Calculated properties

Compound & Space group & Theory & Remark & Result \\
\hline
Pb2SnSe3 & No. 11 & GGA-PBEsol & without LO-TO splitting & highest zone-center phonon frequency 153 cm-1 \\
CoIn2 & No. 140 & SevenNet-0 (machine-learned potential) & - & bulk modulus 59 GPa \\
CsAlSeS & No. 40 & GGA-PBEsol & - & mean electronic relative permittivity 3.540; long-wavelength refractive index (mean over directions) 1.881 \\
YAgSe2 & No. 5 & PBEsol on HSE06 bands with spin–orbit coupling & - & electron mobility at 300 K (mean over directions) 55.95 cm²/(V s); hole mobility at 300 K (mean over directions) 61.63 cm²/(V s) \\